Calculated properties

transition-state theory on optB88-vdW//r²SCAN+rVV10 predicts that the reaction C2H3O2* + H2 → AcOH + H* at a full inhibitor layer of acetic acid (bound by AcOH + OH* → C2H3O2* + H2O; 3.4 per nm²) on amorphous SiO2 with 4.1 OH per nm² (1.45 nm² cell, gas at 10 Pa) (remark: r2SCAN+rVV10 missed its lab check on layers' densities and losses; one patch of a glass that a learned potential made; the loss may only thin the layer; the slab has a lower form) has a common logarithm of the net per-site reaction rate in s⁻¹ at 150 °C, competition from other reactions ignored of -18.3, a common logarithm of the net per-site reaction rate in s⁻¹ at 250 °C, competition from other reactions ignored of -14.4, a common logarithm of the net per-site reaction rate in s⁻¹ at 350 °C, competition from other reactions ignored of -11.8 and a common logarithm of the net per-site reaction rate in s⁻¹ at 450 °C, competition from other reactions ignored of -9.8.
transition-state theory on HSE06-D3(BJ)//r²SCAN+rVV10 predicts that the reaction N-H* + SiMe3(NMe2) → N-SiMe3* + HNMe2 (SiMe3(NMe2) = (dimethylamino)trimethylsilane) on amorphous Si$_{3}$N$_{4}$ slab terminated by F (4.3 per nm²) and NH (4.3 per nm²) (supercell area 1.16 nm², p$_{gas}$ = 10 Pa) (remark: r2SCAN+rVV10 missed its lab check on sticking probabilities; its edge-sharing tetrahedra may be unusually reactive; one patch of a glass that a learned potential made; the slab has a lower form) has a common logarithm of the net per-site reaction rate in s⁻¹ at 150 °C, competition from other reactions ignored of -7.6, a common logarithm of the net per-site reaction rate in s⁻¹ at 250 °C, competition from other reactions ignored of -6.6, a common logarithm of the net per-site reaction rate in s⁻¹ at 350 °C, competition from other reactions ignored of -5.8 and a common logarithm of the net per-site reaction rate in s⁻¹ at 450 °C, competition from other reactions ignored of -5.3.